DFT results

## BeMn₂S₂Se [#156], with the lattice vectors of BeZn₂S₂Se
GGA-PBE results
mean nearest-neighbour (NN) spacing: 2.247 Å
mean distance between the manganese site and the 4 closest atoms: 2.399 Å

## Li₂ZnSnSe₄ [#82], +2% (001) biaxial strain, out-of-plane dimension fixed
optB88-vdW results
harmonic average of the effective mass of holes over crystal directions: 0.428 m_e
E_strain: 4.298 meV atom⁻¹
mean in-plane stress (negative in compression): 1.294 GPa

## β-silicon nitride, uniaxial strain ∥ [0001]: +1.5%
mBJ results
calculated band gap: 5.40 eV
experimental value: unstrained Si3N4 (amorphous): band gap = 5.0 eV (298 K)

## V12AlSn3 [Pmmm], at 20 GPa
GGA-PBE results
electronic density of states near the Fermi level (within about 0.4 eV): 1.185 states/eV per atom

## ordered Mo₀.₃₇₅W₀.₆₂₅N [#12]
GGA-PBE results
interaxial angle β in the conventional cell: 90.02 deg

## polar orthorhombic zirconium dioxide, ε = +1.6% along [001], all other strain components zero
GGA-PBE results
harmonic average of the effective mass of holes over crystal directions: 1.939 m_e
E_strain: 3.009 meV atom⁻¹
axial stress under uniaxial loading (tensile positive): 5.660 GPa

## ZrSi₃C₂Ge₂ [#156]
r²SCAN+rVV10 results
remark: doubtful: it includes the strain energy of another functional's geometry
formation energy per atom: 0.11 eV/atom

## ZnCdAl [#99], uniaxial strain ∥ [110]: -2%
SCAN results
calculated band gap: 0.00 eV

## ordered Si₀.₅Sn₀.₅ [#225]
WC results
electronic density of states near the Fermi level (within about 0.2 eV): 0.522 states/eV per atom
mean Fermi velocity ⟨v_F⟩: 13.09 10⁵ m/s

## MnOTe [#44], under biaxial strain of -2% in the (001) plane
GGA-PBEsol results
length of lattice vector a: 6.742 Å
b-axis length: 6.742 Å
unit-cell parameter c: 9.734 Å
density ρ: 5.960 g/cm^3
mean nearest-neighbour (NN) spacing: 2.154 Å
distance from tellurium to the closest atom in its first coordination shell: 2.643 Å
experimental value: unstrained MnOTe (phase not stated): density = 5.08 g/cm³ (powder)

## VW2NbS8 [Pmm2]
PBE+D3(BJ) results
largest V–ligand distance in the first coordination shell: 2.363 Å

## FeCoP [Amm2]
GGA-PBE results
formation energy per atom: -0.52 eV/atom

## PdAuIn4Sb4 [C222]
MACE-MPA-0 (machine-learned potential) results
G_Hill: 10.16 GPa
E_VRH: 28.53 GPa
Voigt-Reuss-Hill Poisson ratio ν_VRH: 0.404
longitudinal wave velocity of the polycrystalline aggregate: 2.798 km s⁻¹
polycrystalline transverse sound velocity: 1.125 km s⁻¹
elastic Debye temperature θ_D: 128.3 K

## cotunnite strontium fluoride, +2.4% shear deformation between [001] and [010]
PET-OMat-S (machine-learned potential) results
E_strain: 0.144 meV atom⁻¹
tangential stress: 0.130 GPa

## CoNi₇Si₄ [#164], at 5 GPa
GGA-PBE results
length of lattice vector a: 3.877 Å
unit-cell parameter c: 9.873 Å
density ρ: 7.521 g/cm^3
mean nearest-neighbour (NN) spacing: 2.316 Å

## BeCdHgSe3 [P3m1]
GGA-PBEsol results
G_Hill: 17.88 GPa
E_VRH: 48.43 GPa
elastic tensor component C11: 73.46 GPa
elastic tensor component C12: 38.36 GPa
elastic tensor component C13: 42.54 GPa

## indium antimonide [#129]
rev-vdW-DF2 results
remark: doubtful
electronic density of states near the Fermi level (within about 0.2 eV): 0.497 states/eV per atom
mean Fermi velocity ⟨v_F⟩: 7.743 10⁵ m/s

## ordered WS₁.₂₅Se₀.₇₅ [#156], under biaxial strain of -1.5% in the (0001) plane
GFN1-xTB (tight binding) results
harmonic average of the effective mass of holes over crystal directions: 1.319 m_e
E_strain: 5.773 meV atom⁻¹
mean in-plane stress (negative in compression): -3.599 GPa

## Sc₅AlN₆ [#12], under biaxial strain of +1% in the (001) plane
PET-OMat-S (machine-learned potential) results
E_strain: 3.123 meV atom⁻¹
mean in-plane stress (negative in compression): 4.459 GPa

## gallium phosphide
PW91 results
Vickers hardness (empirical model): 7.469 GPa
longitudinal wave velocity of the polycrystalline aggregate: 6.075 km s⁻¹
polycrystalline transverse sound velocity: 3.545 km s⁻¹
elastic Debye temperature θ_D: 422.7 K
experimental value: Knoop hardness = 9.45 GPa (25 g load, varies by ±1550 MPa with indenter orientation), longitudinal speed of sound = 6.32 km/s (298 K), transverse speed of sound = 3.75 km/s, Debye temperature = 445 K (cubic, 300 K)

## HfVTi₂O₈ [#35]
MS2 results
remark: doubtful: it includes the strain energy of another functional's geometry
formation energy per atom: -3.16 eV/atom

## titanium orthosilicate [#3]
HSE03 results
calculated min. direct gap: 5.216 eV

## IrPt₃Si₄ [#6], ε = -3% along [001], all other strain components zero
GGA-PBEsol results
electronic density of states near the Fermi level (within about 0.2 eV): 0.210 states/eV per atom
E_strain: 15.26 meV atom⁻¹
axial stress under uniaxial loading (tensile positive): -11.04 GPa

## Rb₂SrSnIBr₅ [#47], at 1 GPa
PET-MAD-S 1.6+D3(BJ) (machine-learned potential) results
cell volume per atom: 39.6 Å3/atom

## Mo₂Co₂NiSi₄ [#156], under biaxial strain of -3% in the (0001) plane
GGA-PBEsol results
length of lattice vector a: 3.634 Å
unit-cell parameter c: 10.24 Å
density ρ: 6.818 g/cm^3
mean nearest-neighbour (NN) spacing: 2.286 Å
distance from silicon to the closest atom in its first coordination shell: 2.239 Å
largest Si–ligand distance in the first coordination shell: 2.825 Å

## PbTi₂SiO₆ [#99]
LAK results
formation energy per atom: -2.53 eV/atom

## In₄NAs₃ [#38]
PET-OMAD-S (machine-learned potential) results
formation energy per atom: -0.01 eV/atom

## MoCo₃Ge₄ [#146]
RPBE results
remark: doubtful: it includes the strain energy of another functional's geometry
formation energy per atom: -0.02 eV/atom

## W3Hf2Si10 [C2/m]
r²SCAN results
calculated band gap: 0.00 eV

## CaH4ZnO4, sheet, -0.5% biaxial strain in its plane
GGA-PBE results
E_strain: 0.398 meV atom⁻¹
average in-plane stress (tensile positive): -0.349 N/m

## Ta3VSe8 [P3m1]
HSE results
maximum spin magnetic moment on a single atom: 1.252 μB

## GaAlAsSb [#25], under biaxial strain of -2% in the (001) plane
DFT-LDA results
remark: doubtful: the gap is so narrow that the bands may be crossed or inverted
calculated band gap: 0.10 eV